DFT results

PuNaCsCl6 (space group P-31c, #163)
functional: r²SCAN+rVV10
hull distance: 43 meV/atom
E_coh per atom: 3.71 eV per atom
density: 3.18 g/cc
formation energy with SOC: -2.221 eV per atom

CrGaPdO6 (space group P42nm, #102)
functional: r²SCAN
in-plane electron effective mass m*ab: 0.62 mₑ
electron effective mass along c: 9.0 mₑ